DFT results

CdAl2GeO6 (space group C2/c) by HSE -> computed smallest direct band-gap energy Eg,dir 4.05 eV, bandgap calculated with spin–orbit coupling (SOC) 4.05 eV
Ba3MnN4 (space group Pbca) by HSE -> computed smallest direct band-gap energy Eg,dir 1.06 eV
Eu7H12Br2 (space group P-6) by r²SCAN -> computed smallest direct band-gap energy Eg,dir 0.77 eV
BaBOF3 (space group P21/c) by HSE -> computed smallest direct band-gap energy Eg,dir 9.29 eV, bandgap calculated with spin–orbit coupling (SOC) 9.14 eV
CuCrHfSe4 (space group Imma) by HSE -> computed smallest direct band-gap energy Eg,dir 0.73 eV
LiBaInF6 (space group P-31c) by r²SCAN -> computed smallest direct band-gap energy Eg,dir 6.41 eV
Pt2SeS (space group P-4m2) by r²SCAN -> computed smallest direct band-gap energy Eg,dir 0.53 eV, bandgap calculated with spin–orbit coupling (SOC) 0.45 eV
C8H8O4F2 (space group P-1) by HSE -> computed smallest direct band-gap energy Eg,dir 3.32 eV, bandgap calculated with spin–orbit coupling (SOC) 3.29 eV
C10H10CoN12O2 (space group P21/c) by HSE -> computed smallest direct band-gap energy Eg,dir 3.61 eV
HgGaCl4 (space group P-1) by HSE -> computed smallest direct band-gap energy Eg,dir 4.02 eV, bandgap calculated with spin–orbit coupling (SOC) 3.87 eV, computed lowest direct bandgap including spin-orbit interaction 4.02 eV
TlPdPS4 (space group I4/mcm) by HSE -> computed smallest direct band-gap energy Eg,dir 2.33 eV, bandgap calculated with spin–orbit coupling (SOC) 1.89 eV, computed lowest direct bandgap including spin-orbit interaction 2.29 eV
Fr2DyAgCl6 (space group Fm-3m) by r2SCAN+rVV10 (remark: 4f levels left out) -> computed smallest direct band-gap energy Eg,dir 4.73 eV, bandgap calculated with spin–orbit coupling (SOC) 4.21 eV, computed lowest direct bandgap including spin-orbit interaction 4.62 eV